We ran r2SCAN on Ta9O21(AsO4) in I-4 and found that its conduction-band effective mass is 1.10 m_e.
When Rb2PtI4Cl2 in C2/m is calculated with r2SCAN+rVV10, the conduction-band effective mass is 0.54 m_e.
We ran r2SCAN+rVV10 on Na4NdHo3Te8 in R-3m and found that its conduction-band effective mass is 0.48 m_e.
We ran r2SCAN on Fr2CuH3 in C2/c and found that its conduction-band effective mass is 0.60 m_e.